Calculated properties

CsRbAuP (Ama2), (010) surface, 15.2 Å film
functional: DFT (r2SCAN)
surface energy: 0.5 J/m²

TaAuAg (P4/nmm)
functional: r2SCAN+SOC
density of states within about 0.2 eV of the Fermi level: 0.349 states/eV per atom

CrNi3S4 (P-43m), P at the S position (P(S)), on 1 of 16 sublattice sites
functional: PBEsol+DMFT
largest lasting moment of a d shell in the paramagnet: 0.187 μB
largest instantaneous moment of a d shell: 1.914 μB

ZnV2O4 (I41/amd), Ru substituting for V, 1 in 8
functional: DFT (PBEsol)
substitution energy: 3.8 eV

Fe3Co3Ni (P1)
functional: DFT (PBEsol)
lattice constant a: 2.418 Å
lattice constant b: 3.935 Å
lattice constant c: 8.261 Å

L12 Pt3Sn (Pm-3m), (311) surface, 3.6 Å film
functional: DFT (PBEsol)
theoretical band gap: 0.0 eV

MgY2S4 (Cmc21)
functional: HSEsol
theoretical widest gap near the Fermi level: 2.131 eV
theoretical gap between filled and empty levels: 2.131 eV
measured: MgY2S4 (phase not stated): band gap = 2.38 eV (monoclinic)

SrPbHf2O6 (Amm2), Nb at the Hf position (Nb(Hf)), on 1 of 6 sublattice sites
functional: DFT (r2SCAN)
net spin moment of the cell: 1 μB
largest spin moment on one atom: 0.461 μB